Simulation summary

Within GGA-PBEsol, the band of the Si-O stretch of OH bonded to Ru and Si (mixed with the bend of CH bonded to two C and Ru; one mode per cell) at the reacting site after the step O-H* + RuCp2 → O-Ru(C5H5)* + CpH on α-cristobalite SiO$_{2}$(101) slab bearing 4.9 single silanols (≡Si-OH) per square nanometer of surface (lateral cell size 1.6 nm²) (remark: such values missed their lab check in r2SCAN+rVV10; the product may have lower forms) is found to have an ω$_{harm}$ of 838 1/cm.